First-principles data

formula  symmetry  case  method  remark  result  measured
Li$_3$GdAg$_4$  Im$\bar{3}$m, no. 229  -  DFT-PBEsol  doubtful  density of states within about 0.4 eV of the Fermi level 0.797 states/eV per atom  -
MnTe2  Pa-3  (001) surface, 6.4 Å film  DFT-PBE  -  work function 4.68 eV  -
(100) tetragonal HfO$_2$ surface  -  10.8 Å thick layer  DFT-PBEsol  doubtful: the cells may differ in a second way, such as a distortion that only some of them made, so their differences needn't come from the stated change  electron affinity 2.03 eV  HfO2 (phase not stated): electron affinity 2.5 eV
GeSn4SiN8  Pm  -  DFT-PBEsol  -  calculated band gap 0.82 eV  -
(001) Ti$_3$CN$_2$ surface  Immm, no. 71  13.5 Å thick layer  DFT (r2SCAN)  -  work function 2.82 eV  -
ordered Cd$_{0.25}$Zn$_{0.75}$S$_{0.75}$Se$_{0.25}$  R3m, no. 160  Au$_\text{Zn}$ defect, dopant: Au, 16.7%  DFT (r2SCAN)  -  calculated widest gap near the Fermi level 1.255 eV; calculated gap between filled and empty levels 0.000 eV  -
VO$_2$(B)  C2/m, no. 12  (001) surface, 6.2 Å thick layer  DFT-PBE  -  surface energy 0.41 J/m²  -
SiO2  C2  N substituting for O (site 5 of 5), 4.17% N  DFT (r2SCAN)  -  lattice constant a 6.853 Å; lattice constant b 7.609 Å; lattice constant c 6.805 Å; mean distance from the doped site to its 2 nearest neighbours 1.678 Å; change in volume per atom 0.780 %  -
(0001) hexagonal close-packed Ti surface  -  11.5 Å thick layer  DFT (LDA)  -  surface energy 2.22 J/m²  Ti (P63/mmc): mean surface energy 1.7 J/m²
Mg$_3$BeO$_4$  Cm, no. 8  -  DFT (r2SCAN)  doubtful  hole mass (harmonic mean over directions) 1.280 m_e  -
MnOF  Pnma, no. 62  atomically thin sheet, 1-layer-thick film  rev-vdW-DF2  -  net magnetic moment 1.33 μB per atom  -
TaMoGeSi3  P4mm  -  DFT-PBE  -  density of states within about 0.4 eV of the Fermi level 0.248 states/eV per atom  -
La2B4O8BrCl  P1  -  AM05  -  energy of mixing from LaB2O4Cl and LaB2O4Br in the P-1 structure 1.348 meV/atom  -
Sn5Ge3  P-43m  -  GFN1-xTB (tight binding)  -  energy of mixing from Ge and Sn in the Fd-3m structure -199.1 meV/atom  -
KFeCl$_4$  P2$_1$/c, no. 14  neutral O$_\text{i}$ defect, supercell size: 24 atoms, reference: pure elements  DFT (r2SCAN)  -  formation energy 0.65 eV  -
ordered LuSe$_{0.5}$S$_{0.5}$  P4/mmm, no. 123  -  DFT (r2SCAN)  -  density of states within about 0.4 eV of the Fermi level 0.400 states/eV per atom; energy of mixing from LuS and LuSe in the Fm-3m structure 28.20 meV/atom  -
Ga2PAs  C2  neutral As vacancy (site 3 of 3), 36-atom cell  DFT-PBE  doubtful: the moment doesn't fit the electron count, so bands are partly filled on this k-mesh  calculated gap between filled and empty levels 0.000 eV  -
Ge2BiSbTe5  Cm  neutral Te vacancy (site 2 of 5), 36-atom cell  DFT-PBEsol  -  mean outward shift of the defect site's first shell of neighbours -0.091 Å; largest shift of a host atom 0.440 Å  -
MgInAlO$_4$  R3m, no. 160  neutral Al$_\text{i}$ defect, calculated in a cell of 28 atoms  DFT-PBE  -  calculated widest gap near the Fermi level 1.940 eV; calculated gap between filled and empty levels 0.000 eV  -
In$_2$NSb  R3m, no. 160  -  DFT-PBE  -  volume 25.5 Å³ per atom  -
(100) FeCo$_2$Ni$_3$ surface  C2/m, no. 12  6.0 Å thick layer  DFT-PBEsol  -  density of states within about 0.2 eV of the Fermi level 1.177 states/eV per atom; spin polarisation near the Fermi level -75.28 %; largest spin moment on one atom 2.813 μB  -
Cu$_2$SO$_4$  Fddd, no. 70  atomically thin sheet, 3-layer-thick film  r2SCAN+D3(BJ)  -  electron affinity 3.37 eV  -
GeSi2C2Sn  P3m1  (11-20) surface, 5.2 Å film  DFT-PBE  -  electron affinity 4.33 eV  -
Na$_2$CaOF$_2$  P4/mmm, no. 123  Cd$_\text{Na}$ defect, on 1 of 8 sublattice sites  PW91  -  substitution energy 2.44 eV  -